DFT results

scalar-relativistic MP2 predicts that a neutral He atom interacting with a neutral S atom in vacuum (lowest-energy electronic solution found, vs. two non-interacting atoms) (remark: not checked against measurements) has an interatomic potential energy U(r) at r = 1.2 Å of 3.148 eV, an interatomic potential energy U(r) at r = 1.3 Å of 2.450 eV, an interatomic potential energy U(r) at r = 1.4 Å of 2.087 eV, an interatomic potential energy U(r) at r = 1.5 Å of 1.899 eV, an interatomic potential energy U(r) at r = 1.6 Å of 1.802 eV and an interatomic potential energy U(r) at r = 1.8 Å of 1.144 eV.